Q: What does r2SCAN meta-GGA give for Zr-doped Σ11 (113)[1-10] symmetric tilt grain boundary in fcc Cu (Cu substitutional site, 1.2 Å off the boundary plane, 1 solute/0.85 nm²) (remark: this method missed its lab check)?
A: The segregation energy relative to a substitutional site in bulk Cu (negative = favorable segregation) is -0.29 eV.